Calculated properties

CdS2 [Pnnm]
functional: r²SCAN
density: 4.48 g/cm³
energy above competing phases: 84 meV/atom
cohesive energy: 2.78 eV/atom